DFT results

1. underdense amorphous InGaZnO4 of density 5.53 g/cm³, Zn atom (bonded to 4 O; 3.23 Å from the defect) at an O vacancy holding one H (charge -1; as H on metal; the missing O was bonded to 2 In and 1 Zn; nearest metals Zn at 1.7 Å, In at 1.7 Å, In at 2.3 Å, Zn at 3.2 Å and In at 3.3 Å): DFT (r2SCAN) (remark: not checked against measurements; a learned potential made the glass; metals trap two of the electrons, and in HSE06 such forms are almost never as stable as charge +1; without the cell's charged background, about 0.2 eV higher per unit of positive charge; with the core hole its sign may differ) Zn 1s BE shift (initial state only) vs. mean Zn BE of the defect-free film 0.01 eV, change in the atom's initial-state Zn 1s binding energy on introducing the defect -0.12 eV
2. an isolated pair of neutral K and Kr atoms, lowest electronic state found, relative to the separate atoms: scalar-relativistic PBE0 (remark: not checked against measurements) potential energy of interaction with the atoms 3.25 Å apart 0.112 eV, potential energy of interaction with the atoms 3.5 Å apart 0.062 eV